| Compound | Case | Theory | Remark | Energy as two hydroxyls less that as the whole molecule [eV] |
|---|---|---|---|---|
| one added water molecule (whole or as two hydroxyls) in amorphous InGaZnO4 (cooled at 270 K/ps) | at a site beside a void where it rests at charge 0 as two hydroxyls, with O bonded to Ga at 2.04 Å, In at 2.15 Å, In at 2.27 Å, and O bonded to Zn at 2.00 Å, In at 2.22 Å, In at 2.35 Å | HISS | a learned potential made the glass; not checked against measurements, and a related check on crystals missed; one site in one model | -0.30 |